SrZnPd4 [Cmmm] by vdW-DF2 (remark: doubtful: the cell and its end members may not have kept one structure) → mixing energy relative to SrZn₅ and SrPd₅ in the P6/mmm structure -205.0 meV per atom
CdGa₂S₃Se [P1, No. 1] by HSE06 hybrid DFT → bulk modulus 40 GPa
Cu₃AsTe₂Se₂ [C2, No. 5], +1% [001] uniaxial strain by r2SCAN meta-GGA → density of electronic states g(E) within roughly 0.2 eV on either side of the Fermi level 0.297 states/eV per atom, energy difference ΔE with respect to the unstrained lattice 0.320 meV per atom, uniaxial normal stress (compression negative) 0.433 GPa
RbKCaSnO4 [P2/m] by DFT-LDA → calculated band gap 2.03 eV
Rh₃As₂ [P3̄m1, No. 164] by PBEsol+SOC → density of electronic states g(E) within roughly 0.2 eV on either side of the Fermi level 1.051 states/eV per atom
NbFeP [F-43m] by r2SCAN meta-GGA → calculated band gap 0.72 eV
AlBiO3 [C2/m] by r2SCAN+D4 → volume per atom 12.0 Å^3/atom
AlZrZn₂ [Amm2, No. 38] by PET-OMAD-S (machine-learned potential) → E_form -0.20 eV atom⁻¹